crystal	space group	case	functional	remark	result
tetragonal Ga4PtRh	P4/mmm, no. 123	-	r2SCAN+SOC	doubtful	density of states within about 0.4 eV of the Fermi level 0.436 states/eV per atom
triclinic LaBa3O4	P-1, no. 2	chlorine on the oxygen site (next to 4 Ba and 2 La), site fraction 1/16	r²SCAN	-	lattice constant a 3.854 Å; lattice constant b 6.716 Å; lattice constant c 6.738 Å; mean distance from the doped site to its 6 nearest neighbours 2.951 Å; change in volume per atom 2.950 %
tetragonal CoRhRu	I4mm, no. 107	(100) facet, film thickness 9.2 Å	HSE	doubtful: it includes the strain energy of another functional's geometry	surface energy 2.20 J/m2
monoclinic Ca5SrSe6	C2/m, no. 12	(010) facet, film thickness 12.6 Å	HSE	-	theoretical band gap 2.73 eV
tetragonal Hf2As	I4/mmm, no. 139	-	r²SCAN	-	theoretical band gap 0.00 eV
tetragonal Al4Ni5Sc	P4/mmm, no. 123	(110) facet, film thickness 8.2 Å	DFT-LDA	-	density of states within about 0.2 eV of the Fermi level 0.565 states/eV per atom
orthorhombic Al6Au2Pd	Immm, no. 71	(100) facet, film thickness 6.3 Å	r²SCAN	-	surface energy 1.35 J/m2
Zr3Co4Si4	Immm	-	MACE-MPA-0 (machine-learned potential)	-	energy of formation -0.82 eV/atom
Y8CN3	R-3m	La substituting for Y (next to 3 N), 1 in 32	r²SCAN	-	substitution energy 0.52 eV
trigonal Pt3ZrMg2	P-3m1, no. 164	cadmium on the magnesium site (site 3 of 3), site fraction 1/12	vdW-DF2	doubtful: it includes the strain energy of another functional's geometry	substitution energy 1.40 eV
trigonal Ni12Hf2Si7	P-3, no. 147	arsenic on the silicon site (6-fold site), site fraction 1/14	GGA-PBEsol	doubtful: the average over energy may be far from the value at the Fermi level itself, and can even change the other way	density of states within about 0.4 eV of the Fermi level 0.516 states/eV per atom
hexagonal In3NiCa3Ge2	P-62m, no. 189	(10-10) facet, film thickness 12.6 Å	r²SCAN	-	density of states within about 0.2 eV of the Fermi level 0.514 states/eV per atom